Crystal & Space group & Theory & V/N [A^3/atom] \\
\hline
Mn3Si2 & R-3m & r2SCAN & 14 \\
InPd8 & I4/mmm & r2SCAN & 15 \\
Ga2Y2I5Cl3 & P1 & rVV10 & 37 \\
Ti5C2N3 & Immm & GFN1-xTB (tight binding) & 9 \\